Compound	Symmetry	Case	Method	Remark	Result
rhombohedral KClF6	No. 148	substitutional Se on the Cl site, 1 in 4	GW (G0W0@r²SCAN)	doubtful	theoretical max. energy gap near EF 3.940 eV
rhombohedral Cd7S6Se	No. 160	neutral interstitial H, 42-atom cell	hybrid DFT (HSE06)	doubtful: the k-mesh, or the interpolation on it, may be too coarse	theoretical max. energy gap near EF 1.583 eV
monoclinic Pb3TeO4I2	No. 5	neutral O-site vacancy, 30-atom cell	r²SCAN+rVV10	-	theoretical max. energy gap near EF 1.481 eV; theoretical gap between the highest occupied and lowest unoccupied levels 1.481 eV
monoclinic Ti3SiO8	No. 8	-	B1WC	-	theoretical max. energy gap near EF 4.161 eV; theoretical gap between the highest occupied and lowest unoccupied levels 4.161 eV